Calculated properties

monoclinic gadolinium zirconium fluoride GdZrF7 (space group P21, no. 4) by r²SCAN → b-axis hole mass mh,b 22 m_e
orthorhombic BiP3O9 (space group C2221, no. 20) by r²SCAN → hole effective mass along a 5.8 m_e, b-axis hole mass mh,b 8.2 m_e, mh* (∥ c) 24 m_e
monoclinic Cu2FrICl2 (space group P21/m, no. 11) by r2SCAN+rVV10 → hole mass 3° off the c-axis 1.8 m_e, b-axis hole mass mh,b 3.2 m_e, hole effective mass at 3 degrees from the direction perpendicular to the bc plane 25 m_e
Ca4PSe2Br (space group P2/m) by r2SCAN+rVV10 → b-axis hole mass mh,b 0.26 m_e, effective mass of holes at an angle of 4° to [101] 1.6 m_e, effective mass of holes at an angle of 4° to [10−1] 2.7 m_e
triclinic C9H11FN6O2 (space group P-1, no. 2) by r2SCAN+rVV10 → hole effective mass along a 6.5 m_e, effective mass of holes at an angle of 6° to [01−1] 17 m_e
orthorhombic HfRb2TeS2 (space group Cmcm, no. 63) by r2SCAN+rVV10 → b-axis hole mass mh,b 0.48 m_e, mh* (∥ c) 1.1 m_e, hole effective mass along a 12 m_e
monoclinic copper hafnium selenide Cu2HfSe3 (space group C2/m, no. 12) by r²SCAN → b-axis hole mass mh,b 0.36 m_e, hole effective mass at 16° from the c* axis 3.8 m_e, valence-band hole effective mass at an angle of 16° to a 10 m_e
trigonal PtS2O6F2 (space group P-3, no. 147) by r2SCAN+rVV10 → in-plane (ab) hole effective mass 2.7 m_e
monoclinic barium osmium nitride Ba2OsN4 (space group P21/m, no. 11) by r²SCAN → b-axis hole mass mh,b 6.5 m_e, hole effective mass at 14 degrees from the direction perpendicular to the bc plane 19 m_e, hole mass 14° off the c-axis 22 m_e
monoclinic CuTe2Cl (space group P21/c, no. 14) by r2SCAN+rVV10 → hole mass 12° off the c-axis 0.82 m_e, b-axis hole mass mh,b 1.4 m_e, hole effective mass at 12 degrees from the direction perpendicular to the bc plane 3.5 m_e
monoclinic silver indium fluoride Ag3InF6 (space group P21/c, no. 14) by r²SCAN → b-axis hole mass mh,b 8.0 m_e, hole effective mass at 9 degrees from the direction perpendicular to the bc plane 15 m_e, hole mass 9° off the c-axis 43 m_e
orthorhombic BaMo2O11Se2 (space group Cmc21, no. 36) by r²SCAN → mh* (∥ c) 3.7 m_e, b-axis hole mass mh,b 8.5 m_e, hole effective mass along a 22 m_e
monoclinic lithium indium oxide Li5InO4 (space group P2/m, no. 10) by r²SCAN → effective mass of holes at an angle of 14° to [101] 1.4 m_e, effective mass of holes at an angle of 12° to [10−1] 2.4 m_e, b-axis hole mass mh,b 3.4 m_e
triclinic lanthanum magnesium rhenium oxide La5MgRe3O16 (space group P-1, no. 2) by r²SCAN → effective mass of holes at an angle of 25° to [1−1−1] 17 m_e, effective mass of holes at an angle of 13° to [1−11] 18 m_e
ICl2 (space group P1) by r2SCAN+rVV10 → effective mass of holes at an angle of 14° to [1−11] 3.0 m_e, valence-band hole effective mass at an angle of 13° to a 3.8 m_e, effective mass of holes at an angle of 15° to [1−1−1] 20 m_e
monoclinic C16H12CoN2O6 (space group P21/c, no. 14) by r2SCAN+rVV10 → mh* (∥ c) 8.6 m_e, b-axis hole mass mh,b 8.7 m_e